First-principles data

Compound, Space group, System, Functional, Result
Ag4Ba4K2Li2Po3Te9, Pmm2, "wavelength: 633, thickness: 10", DFT-PBEsol, smallest principal value of ħω_p 0.05 eV; intermediate-to-maximum principal plasma frequency ratio 1; width of the transparency window above the lowest plasmon 0.00 eV; reflectance R at λ = 633 nm 19 %; −ε1/ε2 at 633 nm 0.00; lightness L* 52
LuMgHf2N4, Imma, -, DFT-r2SCAN, smallest principal value of ħω_p 4.68 eV; intermediate-to-maximum principal plasma frequency ratio 0.97; solar absorptance αs (flat surface) 49 %; daylight transmittance at a film thickness of 10 nm 93 %; −ε1/ε2 at 633 nm 0.00; reflectance R at λ = 633 nm 7 %
C3Cl7FHf4V3, P3m1, "wavelength: 555, thickness: 200", DFT-r2SCAN, smallest principal value of ħω_p 0.00 eV; intermediate-to-maximum principal plasma frequency ratio 0.98; reflectance R at λ = 555 nm 16 %; −ε1/ε2 at 555 nm 0.00; lightness L* 46; a* value 0.00
Cu4Ge4Li7Mg, P-43m, "wavelength: 633, thickness: 10", DFT-PBEsol, smallest principal value of ħω_p 6.09 eV; intermediate-to-maximum principal plasma frequency ratio 1; width of the transparency window above the lowest plasmon 0.30 eV; reflectance R at λ = 633 nm 9 %; −ε1/ε2 at 633 nm 0.00; lightness L* 52
Sc7O2N5, R-3m, -, DFT-r2SCAN, smallest principal value of ħω_p 2.70 eV; intermediate-to-maximum principal plasma frequency ratio 1; solar absorptance αs (flat surface) 47 %; daylight transmittance at a film thickness of 10 nm 93 %; −ε1/ε2 at 633 nm 0.73; reflectance R at λ = 633 nm 34 %
CdIn, Pm-3m, "wavelength: 633, thickness: 10", DFT-PBEsol, smallest principal value of ħω_p 10.10 eV; intermediate-to-maximum principal plasma frequency ratio 1; reflectance R at λ = 633 nm 94 %; −ε1/ε2 at 633 nm 5.10; lightness L* 97; a* value 0.00
KS3Y2, P-3m1, -, DFT-r2SCAN, smallest principal value of ħω_p 0.70 eV; intermediate-to-maximum principal plasma frequency ratio 1; solar absorptance αs (flat surface) 64 %; daylight transmittance at a film thickness of 10 nm 87 %; −ε1/ε2 at 633 nm 0.33; reflectance R at λ = 633 nm 29 %
Ba2Pd, I41/amd, "wavelength: 633, thickness: 10", DFT-PBEsol, smallest principal value of ħω_p 2.23 eV; intermediate-to-maximum principal plasma frequency ratio 0.92; reflectance R at λ = 633 nm 46 %; −ε1/ε2 at 633 nm 0.19; lightness L* 74; a* value -3
Mg8Pd9Sn8, F-43m, -, DFT-r2SCAN, smallest principal value of ħω_p 5.21 eV; intermediate-to-maximum principal plasma frequency ratio 1; solar absorptance αs (flat surface) 24 %; daylight transmittance at a film thickness of 10 nm 64 %; −ε1/ε2 at 633 nm 2.91; reflectance R at λ = 633 nm 84 %
CN4Sc5, I4/m, "wavelength: 633, thickness: 10", DFT-r2SCAN, smallest principal value of ħω_p 2.74 eV; intermediate-to-maximum principal plasma frequency ratio 0.63; reflectance R at λ = 633 nm 31 %; −ε1/ε2 at 633 nm 0.00; lightness L* 60; a* value 2
Ca3NaNb4O12, Pm, -, DFT-r2SCAN, smallest principal value of ħω_p 3.71 eV; intermediate-to-maximum principal plasma frequency ratio 0.98; solar absorptance αs (flat surface) 53 %; daylight transmittance at a film thickness of 10 nm 96 %; −ε1/ε2 at 633 nm 0.00; reflectance R at λ = 633 nm 19 %
CoI3Ti4, Amm2, "wavelength: 555, thickness: 200", DFT-r2SCAN, smallest principal value of ħω_p 0.00 eV; intermediate-to-maximum principal plasma frequency ratio 0.85; reflectance R at λ = 555 nm 29 %; −ε1/ε2 at 555 nm 0.00; lightness L* 61; a* value 2
Ba4Bi2O12PbSb, R-3, -, DFT-r2SCAN, smallest principal value of ħω_p 2.14 eV; intermediate-to-maximum principal plasma frequency ratio 1; solar absorptance αs (flat surface) 78 %; daylight transmittance at a film thickness of 200 nm 1 %; −ε1/ε2 at 555 nm 0.00; reflectance R at λ = 555 nm 28 %
C3Cr2U2, C2/m, "wavelength: 633, thickness: 10", DFT-PBEsol, smallest principal value of ħω_p 1.96 eV; intermediate-to-maximum principal plasma frequency ratio 0.89; reflectance R at λ = 633 nm 57 %; −ε1/ε2 at 633 nm 0.00; lightness L* 80; a* value 0.00
Hf2MgN3, Immm, -, DFT-r2SCAN, smallest principal value of ħω_p 4.58 eV; intermediate-to-maximum principal plasma frequency ratio 0.88; solar absorptance αs (flat surface) 44 %; daylight transmittance at a film thickness of 10 nm 76 %; −ε1/ε2 at 633 nm 0.00; reflectance R at λ = 633 nm 39 %
HfNb12O29, I-4m2, "wavelength: 633, thickness: 10", DFT-r2SCAN, smallest principal value of ħω_p 0.00 eV; intermediate-to-maximum principal plasma frequency ratio 1; width of the transparency window above the lowest plasmon 1.75 eV; reflectance R at λ = 633 nm 9 %; −ε1/ε2 at 633 nm 0.00; lightness L* 36